ordered Sn₀.₅Si₆.₅C (P4̄2m, tetragonal) by DFT (PBEsol) -> volume 17.8 Å³/atom